Within HSE06, ferroelectric lithium metatantalate (R3c, rhombohedral) (remark: doubtful) is found to have a hole effective mass m_h* harmonically averaged over directions of 1.770 m_0.